Computed values

crystal & space group & case & method & remark & result \\
\hline
lanthanum ruthenium chromium silicide (LaRuCrSi$_2$) & I-4m2 & - & PBEsol+SOC & - & average DOS within approximately ±0.2 eV of the Fermi level 0.517 states/eV per atom; maximum local spin moment 2.193 Bohr magnetons; largest absolute orbital contribution to an atom's magnetic moment 0.010 Bohr magnetons \\
iron silicide (Fe$_7$Si) & I4/mmm & - & GGA-PBEsol & - & average DOS within approximately ±0.2 eV of the Fermi level 0.940 states/eV per atom; spin polarisation near the Fermi level 23.61 %; shear modulus (VRH average) 105.0 GPa; Hill Young's modulus E$_H$ 270.2 GPa; second-order elastic constant C$_{11}$ 376.1 GPa; second-order elastic constant C$_{12}$ 74.56 GPa \\
tungsten cobalt silicide (WCo$_3$Si$_5$) & I-4m2 & +1.6% biaxial strain in the (001) plane & HISS+SOC & - & average DOS within approximately ±0.2 eV of the Fermi level 0.206 states/eV per atom \\
ErZrBi intermetallic & P4/nmm & at 3 GPa & HSE & doubtful & average DOS within approximately ±0.2 eV of the Fermi level 1.183 states/eV per atom \\
SrMoF6 & R-3m & - & MS-B86bl & - & average DOS within approximately ±0.2 eV of the Fermi level 0.708 states/eV per atom; spin polarisation near the Fermi level 100 %; maximum local spin moment 1.735 Bohr magnetons \\
MoNi7 & P-6m2 & -0.5% biaxial strain in the (0001) plane & DFT-LDA & - & average DOS within approximately ±0.2 eV of the Fermi level 1.083 states/eV per atom; strain energy 0.853 meV atom⁻¹; mean in-plane stress σ$_∥$ (positive = tensile) -2.587 GPa \\
W$_2$TiSi$_2$C$_5$ & P3m1 & - & HSE & doubtful: the average over energy may be far from the value at the Fermi level itself, and can even change the other way & average DOS within approximately ±0.2 eV of the Fermi level 0.350 states/eV per atom \\
cesium magnesium tin phosphide (Cs$_2$MgSnP$_2$) & P-4m2 & - & HLE17 & - & average DOS within approximately ±0.2 eV of the Fermi level 0.365 states/eV per atom \\
scandium silicide (ScSi$_2$) & Cmcm & - & r2SCAN+D3(BJ) & - & average DOS within approximately ±0.2 eV of the Fermi level 0.345 states/eV per atom \\
RaCr$_2$Bi$_2$ intermetallic & I4/mmm & -1% biaxial strain in the (110) plane & r²SCAN & - & average DOS within approximately ±0.2 eV of the Fermi level 0.476 states/eV per atom; maximum local spin moment 3.980 Bohr magnetons; strain energy 1.219 meV atom⁻¹; mean in-plane stress σ$_∥$ (positive = tensile) -0.597 GPa \\
Pb$_2$SiC & R3m & - & r2SCAN+SOC & - & average DOS within approximately ±0.2 eV of the Fermi level 0.226 states/eV per atom \\
BaSrPt$_2$Pb$_6$ intermetallic & Amm2 & - & HSE & - & average DOS within approximately ±0.2 eV of the Fermi level 0.374 states/eV per atom \\